Simulation summary

Crystal	Symmetry	Case	Method	Remark	Result
Ba2PCl	R-3m	+1.5% uniaxial strain along [1-100]	DFT (PBE)	-	minimum optical phonon frequency ω_min at the Γ point (imaginary modes negative) 69.07 cm-1
cubic CdZnSc4O8	F-43m, cubic	+1.5% shear strain between [110] and [001]	r2SCAN meta-GGA	-	average nearest-neighbour interatomic distance 2.085 Å; smallest first-neighbour distance of oxygen 2.051 Å; maximum first-shell bond length around oxygen 2.167 Å
In2SeS	Pm	-3% uniaxial strain along [100], other dimensions held	PBE+D3(BJ)	doubtful	εs 10.5
tetragonal ordered W0.5Mo0.5O3	I4/mmm, tetragonal	at 5 GPa	DFT-LDA	-	cell volume per atom 13.2 Å3/atom
orthorhombic Co2Ag2As	Cccm, orthorhombic	-	DFT (PBE)	-	largest on-site spin moment 1.270 μB
Pb3ZrSn2O9	Pmm2	-0.5% biaxial strain in the (001) plane	r2SCAN meta-GGA	-	unit-cell parameter a 4.087 Å; b-axis length 12.22 Å; cell parameter along the c axis 4.192 Å; D_calc 8.682 g/cc; average nearest-neighbour interatomic distance 2.129 Å; smallest first-neighbour distance of oxygen 1.974 Å
cubic RuCoNi2	F-43m, cubic	on the lattice of MnCoNi2	LDA (VWN)	-	magnetic moment 0.55 μB per atom
trigonal BaSrMg4As4	P-3m1, trigonal	-	DFT (PBE)	-	me* 0.48 m0
Co2Ni2VGe	P3m1	at 5 GPa	SCAN	-	electronic density of states near the Fermi level (within about 0.2 eV) 0.899 states/eV per atom
smithsonite (ZnCO3)	R-3c, rhombohedral	+1.5% uniaxial strain along [1-100]	PET-MAD-S 1.6 (machine-learned potential)	-	strain energy 1.145 meV atom⁻¹; σ (uniaxial, tension positive) 2.634 GPa
tetragonal LuNi4Cu5Zn2	P4/mbm, tetragonal	-	DFT (PBE)	-	cell volume per atom 13.2 Å3/atom
rhombohedral ordered In0.5Al0.5N	R-3m, rhombohedral	-	rev-vdW-DF2	-	ΔHf -0.50 eV/atom
tetragonal TiNbN2	P4/mmm, tetragonal	-	DFT-LDA	-	D_calc 7.180 g/cc; average nearest-neighbour interatomic distance 2.132 Å; unit-cell parameter a 3.026 Å; cell parameter along the c axis 4.263 Å; min. NN distance for Nb 2.132 Å
rock-salt TaC	Fm-3m	-	PW91	-	electronic density of states near the Fermi level (within about 0.2 eV) 0.323 states/eV per atom; average Fermi velocity 9.412 10⁵ m/s
ZnSe	P4/nmm	+3% biaxial strain in the (001) plane	PET-MAD-S 1.6+D3(BJ) (machine-learned potential)	-	strain energy 7.177 meV atom⁻¹; mean biaxial stress (tension positive) 1.656 GPa
trigonal WReSe3Te	P3m1, trigonal	at 6 GPa	rev-vdW-DF2	-	cell volume per atom 19.7 Å3/atom